Calculations on Zr4TaGe3 [I4/mcm] with r²SCAN+SOC (remark: doubtful: it includes the strain energy of another functional's geometry) yield a formation energy per atom of -0.79 eV atom⁻¹.

Calculations on AuAg [P21/m, no. 11] with r²SCAN yield a formation energy per atom of -0.07 eV atom⁻¹. In the lab, Ag0.5Au0.5 (alloy, Fm-3m) shows a formation enthalpy of -0.95 kcal/mol, or -0.0412 eV/atom (solid solution).

With PBEsol, we obtain for Pb3CdSeTe3 [Cm, no. 8] a formation energy per atom of -0.37 eV atom⁻¹.

With LDA, we obtain for Sc4S3Te3 [Cm] (remark: doubtful: it includes the strain energy of another functional's geometry) a formation energy per atom of -1.61 eV atom⁻¹.

With HSE06, we obtain for WFePt6 [P4/mmm] a formation energy per atom of -0.36 eV atom⁻¹.

With RPA@r²SCAN, we obtain for KZrS2 [R-3m, no. 166] a formation energy per atom of -1.78 eV atom⁻¹.

Calculations on Ni4Cu5Al3 [P3m1, no. 156] with MACE-MPA-0 (machine-learned potential) yield a formation energy per atom of -0.28 eV atom⁻¹.

Calculations on spinel tricobalt tetraselenide [Fd-3m, no. 227] with MS2 (remark: doubtful: it includes the strain energy of another functional's geometry) yield a formation energy per atom of -0.36 eV atom⁻¹. In experiments on Co0.75Se (alloy, γ), the formation enthalpy is -71.4 kJ/mol (873 K result recalculated to 298 K with estimated heat capacity, isopiestic vapour pressure).

Calculations on PbSnSTe [P21/m, no. 11] with WC yield a formation energy per atom of -0.49 eV atom⁻¹.

Calculations on CrCo4Ga3 [P4/mmm] with PET-OMat-S (machine-learned potential) yield a formation energy per atom of -0.17 eV atom⁻¹.

With PBEsol, we obtain for KMn2Cl7 [Cmmm, no. 65] (remark: not the ground state) a formation energy per atom of -1.13 eV atom⁻¹.

With AM05, we obtain for MoWRu2Ni4Si10 [C2] (remark: doubtful: it includes the strain energy of another functional's geometry) a formation energy per atom of -0.34 eV atom⁻¹.

With HSE06, we obtain for BeHg2ZnTe4 [R3m, no. 160] a formation energy per atom of -0.35 eV atom⁻¹.

With SCAN, we obtain for Ta2W3Mo2 [R-3m, no. 166] a formation energy per atom of -0.12 eV atom⁻¹.

With mBEEF, we obtain for Sc4Sb2PTe [P4/mmm, no. 123] a formation energy per atom of -1.15 eV atom⁻¹.

With HSE06, we obtain for NaRhS2 [R3m, no. 160] a formation energy per atom of -0.96 eV atom⁻¹.

Calculations on Co2Cu3Au3 [P2/m, no. 10] with r²SCAN yield a formation energy per atom of 0.11 eV atom⁻¹.

With HSE06, we obtain for Au6In2Bi [C2/m, no. 12] a formation energy per atom of -0.06 eV atom⁻¹.

Calculations on CoNi12Cu3 [P4/mmm, no. 123] with vdW-DF2 yield a formation energy per atom of 0.02 eV atom⁻¹.

Calculations on MnFe2Si3 [Cmmm, no. 65] with HSE06 (remark: doubtful) yield a formation energy per atom of 0.03 eV atom⁻¹.

With LAK, we obtain for MgMn2Rh3 [P4/mmm, no. 123] (remark: doubtful: it includes the strain energy of another functional's geometry) a formation energy per atom of -0.45 eV atom⁻¹.

With r²SCAN, we obtain for ordered InAs0.2Sb0.8 [R-3m, no. 166] a formation energy per atom of -0.06 eV atom⁻¹.

Calculations on C4HAs5 [P21/c, no. 14] with HSE06+D3(BJ) (remark: doubtful: it includes the strain energy of another functional's geometry) yield a formation energy per atom of 0.54 eV atom⁻¹.

With rSCAN, we obtain for PtAs2O2 [R-3m, no. 166] (remark: doubtful: it includes the strain energy of another functional's geometry) a formation energy per atom of -0.18 eV atom⁻¹.